Formula & Symmetry & Theory & Remark & Result \\
\hline
Co₃Ni₃Pd₂ & Pmmm & EAM (force field) & - & softest optical mode frequency at q = 0 (negative if unstable) 112.2 cm^-1 \\
Ga₄MnO₈Zn & F-43m & PBEsol+DMFT & - & largest paramagnetic-state d-shell local moment at long times 4.832 μB; largest instantaneous d-shell moment m_inst 4.849 μB \\
ordered Hg₀.₁₂₅Zn₀.₈₇₅S₀.₈₇₅Se₀.₁₂₅ & P3m1 & DFT-PBEsol & doubtful: the gap is so narrow that the bands may be inverted & harmonic mean of the directional hole effective masses 0.255 m0 \\
Ca₂MgTe₃ & Immm & DFT (LDA) & - & transverse acoustic velocity vT in polycrystalline form 2.437 km s⁻¹; Debye characteristic temperature from elastic data 263.7 K \\